DFT results

When columbite-type nickel niobate is calculated with r2SCAN+U+rVV10 (remark: the magnetic order is undecided), the magnetization M is 0.2 μ_B/atom.

When the (100) surface of TaSeS (Pnma) is calculated with r2SCAN+rVV10, the surface energy per unit area is 0.2 J m-2.

We ran DFT (r2SCAN) on chalcopyrite MgSiN2 (I-42d) and found that its ΔE$_{f}$ is -1.3 eV per atom.

We ran r2SCANh on calcium zinc carbide (Ca$_{11}$ZnC$_{24}$) (Pm, #6) and found that its density is 2.28 g/cm3 and its E$_{compound}$ − E$_{competing}$ phases is 159 meV atom⁻¹.

When Sc$_{3}$GeS$_{2}$ (P6$_{3}$22, #182) is calculated with DFT (r2SCAN), the density is 3.93 g/cm3, the E$_{coh}$ per atom is 5.36 eV per atom and the N(E$_{F}$) is 0.42 per eV per atom.

We ran DFT (r2SCAN) on thallium mercury niobium oxide (TlHg$_{2}$Nb$_{3}$O$_{10}$) (P3m1, #156) and found that its V/N is 14 Å³/atom.

We ran DFT (r2SCAN) on ZnPb$_{2}$Si$_{2}$O$_{7}$ (C2/c, #15) and found that its density is 6.39 g/cm3 and its E$_{coh}$ per atom is 5.28 eV per atom.

We ran r2SCAN+rVV10 on the (100) surface of HgGaBS4 (I-4) and found that its ionization potential (semilocal DFT) is 6.83 eV and its electron affinity (semilocal DFT) is 4.87 eV.